{"compound": "TaC on 1.2 nm HfO2 and 0.4 nm SiO2, cap plane with 1 Sc and 2 Ta, oxygen plane with 3 C", "method": "Our DFT code (LDA)", "gate-source threshold voltage [V]": 0.216, "Qch/q [10¹²/cm²]": 11.6, "effective work function φ_eff [eV]": 4.40, "interfacial work of separation [J/m^2]": 8.77}
{"compound": "TiC on 2.8 nm HfO2 and 0.6 nm SiO2, cap plane with 3 Ta, oxygen plane with 3 vacant, contact plane with 4 vacant", "method": "VASP (PBE)", "gate-source threshold voltage [V]": 0.502, "log10 of the gate leakage current density [A/cm²]": -9.14, "Qch/q [10¹²/cm²]": 2.49, "effective work function φ_eff [eV]": 4.72}
{"compound": "MoC gate on 2.5 nm of HfO2 over 0.7 nm of interfacial SiO2 (2 Al in the atomic plane of the cap)", "method": "drift-diffusion with the PBEsol/HSE06 barrier", "gate-source threshold voltage [V]": -0.730, "Qch/q [10¹²/cm²]": 21.3}
{"compound": "WC on 2.8 nm HfO2 and 0.4 nm SiO2", "method": "Our DFT code (LDA)", "gate-source threshold voltage [V]": -0.00107, "log10 of the gate leakage current density [A/cm²]": -5.20, "effective work function φ_eff [eV]": 4.20, "interfacial work of separation [J/m^2]": 2.50}
{"compound": "HfN on 2.5 nm HfO2 and 0.5 nm SiO2, oxygen plane with 3 C, contact plane with 2 W", "method": "VASP (PBE)", "gate-source threshold voltage [V]": 0.369, "log10 of the gate leakage current density [A/cm²]": -6.29, "Qch/q [10¹²/cm²]": 5.13, "effective work function φ_eff [eV]": 4.57}
{"compound": "TiN/HfO2 (1.8 nm)/SiO2 (0.75 nm) with 1 Al and 1 Y in the cap plane and 1 Pt in the contact plane", "method": "Our DFT code (LDA)", "gate-source threshold voltage [V]": 0.159, "log10 of the gate leakage current density [A/cm²]": -3.57, "Qch/q [10¹²/cm²]": 8.01, "effective work function φ_eff [eV]": 4.37, "interfacial work of separation [J/m^2]": 7.55}
{"compound": "ZrN/HfO2 (2.3 nm)/SiO2 (0.7 nm) stack with 2 Al and 1 Zr in the cap plane, 3 vacancies in the oxygen plane, 4 vacancies in the contact plane and 2 O in the second plane", "method": "VASP (PBE)", "gate-source threshold voltage [V]": 0.335, "Qch/q [10¹²/cm²]": 4.96, "effective work function φ_eff [eV]": 4.55}
{"compound": "NbN electrode on a bilayer dielectric of 1.9-nm-thick HfO2 and 0.7-nm-thick SiO2 with 3 nitrogen atom(s) in the oxygen plane and 4 gallium atom(s) in the contact plane", "method": "Our DFT code (LDA)", "gate-source threshold voltage [V]": -0.344, "log10 of the gate leakage current density [A/cm²]": -1.56, "effective work function φ_eff [eV]": 3.86, "interfacial work of separation [J/m^2]": 5.56}